At the r²SCAN level, GaMo2Nb6 (P-3m1, no. 164) shows a stiffness coefficient c11 of 283 GPa, a stiffness coefficient c12 of 165 GPa, a stiffness coefficient c13 of 141 GPa, a stiffness coefficient c33 of 283 GPa, a stiffness coefficient c44 of 60.9 GPa and a stiffness coefficient c14 of -3.2 GPa.

According to r²SCAN, ilmenite-type SnZnO3 (R-3, no. 148) has a stiffness coefficient c11 of 311 GPa, a stiffness coefficient c12 of 156 GPa, a stiffness coefficient c13 of 101 GPa, a stiffness coefficient c33 of 228 GPa, a stiffness coefficient c44 of 29.4 GPa and a stiffness coefficient c14 of 17.8 GPa.

At the r²SCAN level, Gd4Ba3O9 (R3, no. 146) shows a stiffness coefficient c15 of -0.2 GPa.

At the r²SCAN level, Nb2Li8O9 (P-1, no. 2) shows a stiffness coefficient c11 of 213 GPa, a stiffness coefficient c12 of 58.2 GPa, a stiffness coefficient c13 of 38.3 GPa, a stiffness coefficient c22 of 213 GPa, a stiffness coefficient c23 of 69.2 GPa and a stiffness coefficient c33 of 200 GPa.

According to r²SCAN, AlPt4Sr2Ge3 (P-4m2, no. 115) has a stiffness coefficient c11 of 157 GPa, a stiffness coefficient c12 of 65.1 GPa, a stiffness coefficient c13 of 98.0 GPa, a stiffness coefficient c33 of 159 GPa, a stiffness coefficient c44 of 47.5 GPa and a stiffness coefficient c66 of 7.7 GPa.

According to r2SCAN+U, GaCoSr2O5 (Cmc2_1, no. 36) has a stiffness coefficient c11 of 220 GPa, a stiffness coefficient c12 of 81.7 GPa, a stiffness coefficient c13 of 61.9 GPa, a stiffness coefficient c22 of 135 GPa, a stiffness coefficient c23 of 85.1 GPa and a stiffness coefficient c33 of 153 GPa.

According to r²SCAN, La4Pt3Cu (Pmm2) has a stiffness coefficient c44 of 28.3 GPa, a stiffness coefficient c55 of 11.8 GPa and a stiffness coefficient c66 of 23.4 GPa.

At the r²SCAN level, SrZrF6 (Fm-3m) shows a stiffness coefficient c11 of 137 GPa, a stiffness coefficient c12 of 8.5 GPa and a stiffness coefficient c44 of 5.4 GPa.

At the r2SCAN+rVV10 level, ZnYCsSe3 (Cmcm, no. 63) shows a stiffness coefficient c44 of 10.1 GPa, a stiffness coefficient c55 of 24.8 GPa and a stiffness coefficient c66 of 17.8 GPa.

According to r²SCAN, CuZr5S10 (P1) has a stiffness coefficient c24 of 8.2 GPa, a stiffness coefficient c25 of -2.3 GPa, a stiffness coefficient c26 of -3.0 GPa, a stiffness coefficient c34 of 31.9 GPa, a stiffness coefficient c35 of 5.2 GPa and a stiffness coefficient c36 of -0.7 GPa.

At the r²SCAN level, KAg2SbS3 (P-1) shows a stiffness coefficient c44 of 10.4 GPa, a stiffness coefficient c55 of 14.3 GPa, a stiffness coefficient c66 of 10.8 GPa, a stiffness coefficient c14 of 0.6 GPa, a stiffness coefficient c15 of -3.9 GPa and a stiffness coefficient c16 of -6.8 GPa.

According to r²SCAN, LaRhPdSnSb (P4/nmm) has a stiffness coefficient c11 of 156 GPa, a stiffness coefficient c12 of 65.3 GPa, a stiffness coefficient c13 of 98.2 GPa, a stiffness coefficient c33 of 150 GPa, a stiffness coefficient c44 of 46.8 GPa and a stiffness coefficient c66 of 40.8 GPa.

At the r2SCAN+rVV10 level, CsAuCl4 (C2/c) shows a stiffness coefficient c11 of 30.2 GPa, a stiffness coefficient c12 of 10.4 GPa, a stiffness coefficient c13 of 15.4 GPa, a stiffness coefficient c22 of 20.6 GPa, a stiffness coefficient c23 of 9.3 GPa and a stiffness coefficient c33 of 14.6 GPa.

According to r²SCAN, SnPdTi2 (P4/mmm, no. 123) has a stiffness coefficient c11 of 168 GPa, a stiffness coefficient c12 of 121 GPa, a stiffness coefficient c13 of 109 GPa, a stiffness coefficient c33 of 206 GPa, a stiffness coefficient c44 of 77.1 GPa and a stiffness coefficient c66 of 92.2 GPa.

According to r²SCAN, Zn6YSr2 (P6/mmm, no. 191) has a stiffness coefficient c11 of 84.3 GPa, a stiffness coefficient c12 of 43.4 GPa, a stiffness coefficient c13 of 37.4 GPa, a stiffness coefficient c33 of 48.9 GPa and a stiffness coefficient c44 of 21.5 GPa.

At the r²SCAN level, Pa2TeO8 (C2/m, no. 12) shows a stiffness coefficient c44 of 62.8 GPa, a stiffness coefficient c55 of 94.6 GPa, a stiffness coefficient c66 of 50.3 GPa, a stiffness coefficient c15 of -8.5 GPa, a stiffness coefficient c25 of 68.1 GPa and a stiffness coefficient c35 of 52.7 GPa.

At the r²SCAN level, CoHf3N (Cmcm, no. 63) shows a stiffness coefficient c11 of 343 GPa, a stiffness coefficient c12 of 113 GPa, a stiffness coefficient c13 of 98.6 GPa, a stiffness coefficient c22 of 295 GPa, a stiffness coefficient c23 of 115 GPa and a stiffness coefficient c33 of 330 GPa.

According to r²SCAN, Ca2AgTeO6 (P1) has a stiffness coefficient c44 of 33.5 GPa, a stiffness coefficient c55 of 45.1 GPa, a stiffness coefficient c66 of 55.1 GPa, a stiffness coefficient c14 of -14.1 GPa, a stiffness coefficient c15 of 16.9 GPa and a stiffness coefficient c16 of 2.6 GPa.

At the r²SCAN level, Sc6Ga2CO (P4/mmm) shows a stiffness coefficient c11 of 238 GPa, a stiffness coefficient c12 of 44.2 GPa, a stiffness coefficient c13 of 44.6 GPa, a stiffness coefficient c33 of 237 GPa, a stiffness coefficient c44 of 80.1 GPa and a stiffness coefficient c66 of 80.5 GPa.

According to r2SCAN+rVV10, PbS2 (Pnnm, no. 58) (remark: elastically unstable) has a stiffness coefficient c11 of 54.4 GPa, a stiffness coefficient c12 of 46.0 GPa, a stiffness coefficient c13 of 29.6 GPa, a stiffness coefficient c22 of 94.0 GPa, a stiffness coefficient c23 of 37.5 GPa and a stiffness coefficient c33 of 45.3 GPa.

At the r2SCAN+U level, CaMnAs2O7 (P21/c) shows a stiffness coefficient c46 of -15.3 GPa.

According to r²SCAN, Sr3Rh7Cu2 (R-3m) has a stiffness coefficient c11 of 193 GPa, a stiffness coefficient c12 of 105 GPa, a stiffness coefficient c13 of 87.1 GPa, a stiffness coefficient c33 of 190 GPa, a stiffness coefficient c44 of 48.6 GPa and a stiffness coefficient c14 of 6.9 GPa.

At the r²SCAN level, MnNb3B7 (Cmcm, no. 63) shows a stiffness coefficient c11 of 533 GPa, a stiffness coefficient c12 of 141 GPa, a stiffness coefficient c13 of 148 GPa, a stiffness coefficient c22 of 550 GPa, a stiffness coefficient c23 of 144 GPa and a stiffness coefficient c33 of 552 GPa.

At the r²SCAN level, Zn3Rh4Hf (P4/mmm, no. 123) shows a stiffness coefficient c11 of 316 GPa, a stiffness coefficient c12 of 115 GPa, a stiffness coefficient c13 of 158 GPa, a stiffness coefficient c33 of 281 GPa, a stiffness coefficient c44 of 103 GPa and a stiffness coefficient c66 of 65.1 GPa.

According to r2SCAN+U, MnP2O7 (P2_1/c, no. 14) has a stiffness coefficient c11 of 145 GPa, a stiffness coefficient c12 of 49.2 GPa, a stiffness coefficient c13 of 62.9 GPa, a stiffness coefficient c22 of 136 GPa, a stiffness coefficient c23 of 68.6 GPa and a stiffness coefficient c33 of 204 GPa.

According to r²SCAN, InPt6Mg (P4/mmm, no. 123) has a stiffness coefficient c11 of 287 GPa, a stiffness coefficient c12 of 178 GPa, a stiffness coefficient c13 of 177 GPa, a stiffness coefficient c33 of 283 GPa, a stiffness coefficient c44 of 96.6 GPa and a stiffness coefficient c66 of 103 GPa.

According to r²SCAN, AuAg4Pt (C2/m, no. 12) has a stiffness coefficient c44 of 50.2 GPa, a stiffness coefficient c55 of 31.8 GPa, a stiffness coefficient c66 of 50.4 GPa, a stiffness coefficient c15 of 19.7 GPa, a stiffness coefficient c25 of -1.8 GPa and a stiffness coefficient c35 of -21.2 GPa.

At the r²SCAN level, ZnRhTiMg (P4mm, no. 99) shows a stiffness coefficient c11 of 163 GPa, a stiffness coefficient c12 of 70.9 GPa, a stiffness coefficient c13 of 72.1 GPa, a stiffness coefficient c33 of 132 GPa, a stiffness coefficient c44 of 74.7 GPa and a stiffness coefficient c66 of 81.1 GPa.

At the r²SCAN level, WTa3Ca3N8 (R-3m, no. 166) shows a stiffness coefficient c11 of 426 GPa, a stiffness coefficient c12 of 92.2 GPa, a stiffness coefficient c13 of 95.1 GPa, a stiffness coefficient c33 of 338 GPa, a stiffness coefficient c44 of 116 GPa and a stiffness coefficient c14 of -20.4 GPa.

According to r2SCAN+rVV10, Ga2S3 (I41md) has a stiffness coefficient c11 of 87.5 GPa, a stiffness coefficient c12 of 14.8 GPa, a stiffness coefficient c13 of 13.8 GPa, a stiffness coefficient c33 of 58.9 GPa, a stiffness coefficient c44 of 24.7 GPa and a stiffness coefficient c66 of 8.7 GPa.

At the r²SCAN level, AuCa2Ge (P2_1/m, no. 11) shows a stiffness coefficient c46 of 1.2 GPa.

At the r²SCAN level, PtIr3Y2Si4 (P-4m2, no. 115) shows a stiffness coefficient c11 of 270 GPa, a stiffness coefficient c12 of 133 GPa, a stiffness coefficient c13 of 149 GPa, a stiffness coefficient c33 of 296 GPa, a stiffness coefficient c44 of 79.3 GPa and a stiffness coefficient c66 of 75.8 GPa.